Simulation summary

| Compound | Symmetry | Method | Result | measured |
|---|---|---|---|---|
| Cs2Au | I4/mcm, #140 | r²SCAN | density 4.66 g/cm³; cohesive energy 1.81 eV/atom | - |
| Bi2PoTe2 | R-3m, #166 | r2SCAN+rVV10 | density 8.19 g/cm³; energy above competing phases 24 meV/atom; cohesive energy 2.72 eV/atom | - |
| RbNb(PO4)2 | C2/c | r²SCAN | density 3.20 g/cm³; energy above competing phases -14 meV/atom; cohesive energy 5.66 eV/atom | - |
| barium monouranate (BaUO4) | R-3m, #166 | r²SCAN | density 8.12 g/cm³; energy above competing phases 79 meV/atom; cohesive energy 6.51 eV/atom | BaUO4 (orthorhombic, Pbcm): density = 7.56 g/cm³ (298 K) |
| magnesium difluoride (MgF2) | P-31m, #162 | r²SCAN | density 3.23 g/cm³; energy above competing phases 40 meV/atom; cohesive energy 4.95 eV/atom | MgF2 (P42/mnm): density = 3.148 g/cm³ (theoretical density), cohesive energy = 4.91 eV per atom (heats of formation) |
| ZrTa2Tc3 | P4/mmm, #123 | r²SCAN | density 12.56 g/cm³; cohesive energy 7.26 eV/atom; states at Fermi level 0.463 per eV per atom | - |
| Mn3Pt | P-4m2, #115 | r²SCAN | density 10.25 g/cm³; energy above competing phases -88 meV/atom; cohesive energy 4.31 eV/atom; states at Fermi level 0.59 per eV per atom | - |
| Ca2C | Pnma, #62 | r²SCAN | density 2.68 g/cm³; energy above competing phases 425 meV/atom; cohesive energy 3.66 eV/atom | - |
| BaTi2P2O | P4/mmm, #123 | r²SCAN | density 4.53 g/cm³; energy above competing phases 49 meV/atom; cohesive energy 5.35 eV/atom; states at Fermi level 0.28 per eV per atom | - |
| Tc3IrSi4 | R3, #146 | r²SCAN | density 9.29 g/cm³; energy above competing phases 2 meV/atom; cohesive energy 6.14 eV/atom; states at Fermi level 0.58 per eV per atom | - |
| Ac2BiI | R-3m, #166 | r²SCAN | density 8.27 g/cm³; energy above competing phases 96 meV/atom; cohesive energy 3.83 eV/atom; states at Fermi level 0.69 per eV per atom | - |
| LiMgAu2 | Fm-3m, #225 | r²SCAN | density 10.85 g/cm³; energy above competing phases -6 meV/atom; cohesive energy 3.11 eV/atom; states at Fermi level 0.26 per eV per atom | - |